First-principles data

Within RPBE at r2SCAN's lattice, a H_i-H_i pair in sphalerite (ZnS) (charge 0, D2d symmetry) is found to have a bond length r(H–H) in the defect center (64-site supercell, one k point) of 0.747 angstrom. A H_i-H_i pair in sphalerite ZnSe (charge 0, D2d symmetry) was studied in PBEsol at r2SCAN's lattice, where its bond length r(H–H) in the defect center (64-site supercell, one k point) equals 0.773 angstrom.